DFT results

LaMg₂CrN₄ (space group Pmn2₁); r²SCAN; N 2p PDOS per atom integrated over occupied states: 4.3; N 2p-band center vs. VBM (occupied states): -3.61 eV
LaMg₄Ru (space group Pmma); r²SCAN; worst-axis resistivity scaling figure of merit ρ_0 × λ: 27.7 ×10⁻¹⁶ Ω m²
ZrSnGe₂O₇ (space group C2); r²SCAN; d_NN(Ge–O): 1.75 angstrom; d_NN(Zr–O): 2.05 angstrom; d_NN(Sn–O): 2.23 angstrom
Na₃Sc₂TcO₆ (space group C2/m); HSE06; computed VBM–CBM gap: 2.15 eV
SrPd₄As₂ (space group Cmmm); r²SCAN; Sr 4d projected DOS at the Fermi level (states/eV per Sr atom): 0.27; Pd 4d projected DOS at the Fermi level (states/eV per Pd atom): 0.32; As 4s projected DOS at the Fermi level (states/eV per As atom): 0.033; As 4p projected DOS at the Fermi level (states/eV per As atom): 0.43
Ca2SnBi6 (space group C2/m); r2SCAN+rVV10; ΔE_f: -0.32 eV atom⁻¹
Sr2CoTaO6 (space group C2/m); r2SCAN+U; average Bader charge of Sr: 1.63 e; average Bader charge of Co: 1.59 e; average Bader charge of Ta: 2.94 e; average Bader charge of O: -1.30 e
SmCoSb3 (space group Pbcm); r²SCAN; average Bader charge of Sm: 1.52 e; average Bader charge of Co: -0.25 e; average Bader charge of Sb: -0.42 e
SrRh (space group Pnma); r²SCAN; ΔE_f: -0.24 eV atom⁻¹
barium orthothiophosphate (space group P3̄m1); r2SCAN+rVV10; slope of E_g versus pressure: -43.7 meV/GPa; computed dE_g/d ln V: 1.73 eV; computed logarithmic volume derivative of the minimum direct bandgap: 1.71 eV; bulk modulus −V(∂P/∂V): 39.5 GPa
Sr₂Ga₃Sn (space group Fmmm); r²SCAN; ratio of absorption cross-section to particle volume for a small sphere suspended in water at wavelengths of 400 to 700 nm: 12 μm²/μm³; ratio of absorption cross-section to particle volume for a small sphere suspended in water at wavelengths of 700 to 1350 nm: 5.1 μm²/μm³
Y₃Ni₂ (space group Cmmm); r²SCAN (remark: metallic, and in good metals electrons carry most of the heat); B/G: 3.10; P-wave velocity V_P: 4.08 km s⁻¹; S-wave velocity V_S: 1.94 km s⁻¹; average sound velocity: 2.18 km s⁻¹; Debye temperature (Θ_D): 229 K; theoretical minimum κ_L: 0.55 W m⁻¹ K⁻¹
Li₂PdBr₅ (space group Cmcm); r2SCAN+rVV10; average Bader charge of Li: 0.91 e; average Bader charge of Pd: 0.62 e; average Bader charge of Br: -0.49 e
magnesium acetylide (space group P4₂/mnm); r²SCAN; slope of E_g versus pressure: -50.4 meV/GPa; computed dE_g/d ln V: 4.00 eV; computed logarithmic volume derivative of the minimum direct bandgap: 3.73 eV; bulk modulus −V(∂P/∂V): 79.4 GPa
CeYbAgTe₃ (space group Cmcm); r2SCAN+rVV10; ΔE_f: -1.30 eV atom⁻¹
K₃NpZr₂S₆ (space group C2/m); r²SCAN; worst-axis resistivity scaling figure of merit ρ_0 × λ: 468 ×10⁻¹⁶ Ω m²
LiRh2Be2 (space group P4/mbm); r²SCAN; Fermi-level density of states: 0.30 per eV per atom
Cs₂KV₃F₁₂ (space group P1̄); r2SCAN+U; ΔE_f: -3.23 eV atom⁻¹
Co₂P₃O₁₀ (space group P1̄); r2SCAN+U; B/G: 1.93; P-wave velocity V_P: 5.33 km s⁻¹; S-wave velocity V_S: 2.95 km s⁻¹; average sound velocity: 3.29 km s⁻¹; Debye temperature (Θ_D): 397 K; theoretical minimum κ_L: 1.0 W m⁻¹ K⁻¹
cobalt metagermanate (space group R3̄); r2SCAN+U; V_zz(Co): 9.92 ×10²¹ V/m²; electric field gradient asymmetry η at the cobalt nucleus: 0.00; magnitude of the Co quadrupole coupling constant: 101 MHz; highest ν_NQR(Co): 21.6 MHz; V_zz(Ge): 2.02 ×10²¹ V/m²; electric field gradient asymmetry η at the germanium nucleus: 0.00
SiSeS (space group Cmmm); r2SCAN+rVV10; slope of E_g versus pressure: 7.2 meV/GPa; computed dE_g/d ln V: -0.10 eV; computed logarithmic volume derivative of the minimum direct bandgap: -0.36 eV; bulk modulus −V(∂P/∂V): 14.0 GPa
Na2In2ZrS6 (space group C2/m); r2SCAN with spin–orbit coupling; spin splitting of the valence band: 0.00 meV; valence-band spin-splitting strength α_v: 0.00 eV Å; conduction band spin-splitting energy: 0.00 meV; spin-splitting parameter α of the conduction band: 0.00 eV Å
NaNpSeS (space group R3m); HSE06; computed VBM–CBM gap: 1.54 eV
Na₃ScSb₂Te₆ (space group C2/m); r2SCAN+rVV10; volume: 30.3 Å3/atom
Ag4Au3Sn2 (space group C2/m); r²SCAN; volume: 19.1 Å3/atom
Bi₂CdF₁₂ (space group P1̄); r2SCAN+rVV10; m_e* at 8° from the (010) plane normal: 0.81 m₀; electron effective mass m_e* at 16° from c: 0.82 m₀; electron effective mass m_e* at 15° from a: 0.86 m₀
TbCrO4 (space group I41/a); r2SCAN+U; average spin moment m_s per Cr site including the moments it induces: 1 Bohr magnetons
CoNi₁₅Al₄ (space group P4/mmm); r²SCAN; net magnetic moment μ: 0.40 μB per atom
C₈H₂₄Cl₂N₂O (space group C2/c); r2SCAN+rVV10; C44: 4.6 GPa; C55: 11.3 GPa; C66: 3.5 GPa; C15: 3.4 GPa; C25: 2.5 GPa; C35: 6.3 GPa
Cs2NbF7 (space group C2/c); HSE06; computed VBM–CBM gap: 6.72 eV
CeNiNpS₄ (space group P2₁/m); r²SCAN; maximum sphere-projected spin moment: 3.48 Bohr magnetons
La₇Sb (space group Fm3̄m); r²SCAN; C11: 53.4 GPa; C12: 23.1 GPa; C44: 25.5 GPa